{"formula": "MgZnRh4O8", "sg": "F-43m", "xc": "PBE", "transverse sound velocity v_t of the polycrystalline aggregate [km s⁻¹]": 2.929, "Debye characteristic temperature from elastic data [K]": 435.4, "hole eff. mass (directional harmonic avg.) [m₀]": 2.380}
{"formula": "B₂Na₆SSe₅", "sg": "No. 1", "xc": "PET-OMat-S (machine-learned potential)", "transverse sound velocity v_t of the polycrystalline aggregate [km s⁻¹]": 1.873, "Debye characteristic temperature from elastic data [K]": 213.9}
{"formula": "S₃SeTl₃V", "sg": "No. 160", "xc": "MACE-MPA-0 (machine-learned potential)", "transverse sound velocity v_t of the polycrystalline aggregate [km s⁻¹]": 1.275, "Debye characteristic temperature from elastic data [K]": 140.2}
{"formula": "NbO₈TiVW", "sg": "No. 47", "xc": "SevenNet-l3i5 (machine-learned potential)", "remark": "doubtful: it relaxed to a cell whose proportions differ from the given one's by over 8%", "transverse sound velocity v_t of the polycrystalline aggregate [km s⁻¹]": 3.222, "Debye characteristic temperature from elastic data [K]": 477.9}